DFT results

formula; symmetry; system; functional; remark; result
Al3Ti; No. 139; interstitial argon atom (Ar(i)), most stable site, Ar takes a site of Al and pushes that atom out, Ar next to 4 Ti and 8 Al, host Al displaced off the lattice sites, Ar taken from Ar gas; r2SCAN+rVV10 on rescaled r2SCAN geometries; "not checked against measurements; the lowest interstitial has a host atom off its site, which may take a high barrier to reach; in the undisturbed crystal it would dissolve less, bind to vacancies much more strongly and perhaps move faster"; "solution energy (without zero-point energy) 8.29 eV; solution energy (with zero-point energy from r2SCAN) 8.32 eV"
MoP; No. 187; titanium atom occupying a molybdenum lattice site (Ti(Mo)); RPBE on r2SCAN geometries; not checked against measurements; solution energy (against bulk Ti and bulk Mo) -0.87 eV
an extra Mo atom in amorphous GeSe; -; charge 0, mean over cells' lowest sites; r2SCAN; "not checked against measurements; a learned potential made the glass"; "solution energy (against bulk Mo) 0.38 eV; solution energy (against a free Mo atom) -5.24 eV"
an extra Sb atom in amorphous Ir45Ta55; -; relaxed from the largest voids, mean over sites; RPBE on r2SCAN geometries; "not checked against measurements; a learned potential made the glass"; "solution energy (against bulk Sb) 0.95 eV; solution energy at the easiest hop's saddle (against bulk Sb) 2.47 eV"
Ni3Si; No. 221; S bound to the Si vacancy, S next to 12 Ni, including the vacancy's formation, S taken from H2S with release of H2, removed Si referred to the pure element; r2SCAN+rVV10 on rescaled r2SCAN geometries; not checked against measurements; "solution energy (without zero-point energy) 2.52 eV; solution energy (with zero-point energy from r2SCAN) 2.40 eV"
Al3Ni2; No. 164; germanium atom occupying an aluminum lattice site (Ge(Al)), the lowest of the inequivalent sites, rich limits set by the pure elements or spontaneous vacancies, ignoring other compounds; optB86b-vdW on r2SCAN geometries; not checked against measurements; "solution energy (Ni-rich, Ge from bulk Ge) -0.60 eV; solution energy (Al-rich, Ge from bulk Ge) 0.43 eV"
an extra V atom in amorphous Ru50Ti50; -; relaxed from the largest voids, mean over sites; RPBE on r2SCAN geometries; "not checked against measurements; a learned potential made the glass"; solution energy (against bulk V) 0.17 eV
NiSi; No. 62; scandium atom occupying a nickel lattice site (Sc(Ni)), rich limits set by the pure elements or spontaneous vacancies, ignoring other compounds; RPBE on r2SCAN geometries; not checked against measurements; "solution energy (Ni-rich, Sc from bulk Sc) 1.90 eV; solution energy (Si-rich, Sc from bulk Sc) 0.97 eV"
Zr; P63/mmc; La on Zr's site; RPBE on r2SCAN geometries; not checked against measurements; solution energy (against bulk La) 0.77 eV
interstitial nickel impurity in amorphous hydrogenated carbon (a-C:H, 36% H); -; charge -1, Fermi level at mid-gap, mean over cells' lowest sites; HSE06 on r2SCAN geometries; "not checked against measurements; the glass is a bond-switching model"; solution energy (against a free Ni atom) -1.14 eV
B2Nb; No. 191; potassium atom occupying a niobium lattice site (K(Nb)); RPBE on r2SCAN geometries; not checked against measurements; solution energy (against bulk K and bulk Nb) 5.62 eV
CMo; No. 187; iron atom occupying a molybdenum lattice site (Fe(Mo)), rich limits set by the pure elements or spontaneous vacancies, ignoring other compounds; PBEsol on r2SCAN geometries; not checked against measurements; "solution energy (Mo-rich, Fe from bulk Fe) 1.62 eV; solution energy (C-rich, Fe from bulk Fe) 1.17 eV"
Ge interstitial in a-TiO2; -; charge +4, Fermi level at mid-gap, mean over cells' lowest sites; r2SCAN; "not checked against measurements; a learned potential made the glass"; "solution energy (against bulk Ge) -3.32 eV; solution energy (against a free Ge atom) -7.20 eV"
Nb interstitial in a-Si3N4; -; charge 0, mean over cells' lowest sites; PBEsol on r2SCAN geometries; "not checked against measurements; a learned potential made the glass; the guest binds to a flaw of the glass in some cells"; "solution energy (against bulk Nb) 1.43 eV; solution energy (against a free Nb atom) -6.28 eV"
amorphous GeSe2; -; one Kr atom, at one cell's lowest site, centred 3.33 Å from the nearest atom of the undisturbed glass, closest contact Kr to Se 3.52 Å; rev-vdW-DF2 on r2SCAN+rVV10 geometries; "not checked against measurements; a learned potential made the glass"; solution energy (from the free gas, negative if bound) -0.15 eV
CZr; No. 225; indium atom occupying a zirconium lattice site (In(Zr)), rich limits set by the pure elements or spontaneous vacancies, ignoring other compounds; RPBE on r2SCAN geometries; not checked against measurements; "solution energy (Zr-rich, In from bulk In) 4.99 eV; solution energy (C-rich, In from bulk In) 4.12 eV"
PtAl2; Fm-3m; Ni on Pt's site, rich limits set by the pure elements or spontaneous vacancies, ignoring other compounds; RPBE on r2SCAN geometries; not checked against measurements; "solution energy (Pt-rich, Ni from bulk Ni) 1.41 eV; solution energy (Al-rich, Ni from bulk Ni) -1.23 eV"
Pt interstitial in a-Si2N2O; -; charge +1, Fermi level at mid-gap, mean over cells' lowest sites; r2SCAN; "not checked against measurements; a learned potential made the glass; the guest binds to a flaw of the glass in some cells"; "solution energy (against bulk Pt) 3.02 eV; solution energy (against a free Pt atom) -2.65 eV"
Al; No. 225; vacancy-trapped bromine, Br next to 12 Al, including the vacancy's formation, Br taken from Br2 gas; RPBE on rescaled r2SCAN geometries; not checked against measurements; "solution energy (without zero-point energy) 2.12 eV; solution energy (with zero-point energy from r2SCAN) 2.13 eV"
SiTi; No. 62; scandium atom occupying a silicon lattice site (Sc(Si)), rich limits set by the pure elements or spontaneous vacancies, ignoring other compounds; PBEsol on r2SCAN geometries; not checked against measurements; "solution energy (Ti-rich, Sc from bulk Sc) 1.81 eV; solution energy (Si-rich, Sc from bulk Sc) 3.52 eV"
NW; No. 221; Cl bound to the N vacancy, Cl next to 4 W and 8 N, including the vacancy's formation, Cl taken from Cl2 gas, removed N referred to the pure element; r2SCAN+rVV10 on rescaled r2SCAN geometries; not checked against measurements; "solution energy (without zero-point energy) 2.95 eV; solution energy (with zero-point energy from r2SCAN) 3.00 eV"
AlMo3; No. 223; beryllium atom occupying an aluminum lattice site (Be(Al)); optB86b-vdW on r2SCAN geometries; not checked against measurements; solution energy (against bulk Be and bulk Al) 0.84 eV
Zr interstitial in a-Si3N4; -; charge +4, Fermi level at mid-gap, mean over cells' lowest sites; PBEsol on r2SCAN geometries; "not checked against measurements; a learned potential made the glass; the guest binds to a flaw of the glass in some cells; this method may prefer other sites"; "solution energy (against bulk Zr) 2.39 eV; solution energy (against a free Zr atom) -4.40 eV"
O2Ru; No. 136; F bound to the O vacancy, F next to 3 Ru and 1 O, including the vacancy's formation, F taken from HF with release of H2, removed O referred to the pure element; r2SCAN; "not checked against measurements; run without spin, though r2SCAN would give the crystal moments"; "solution energy (without zero-point energy) 2.07 eV; solution energy (with zero-point energy) 2.02 eV"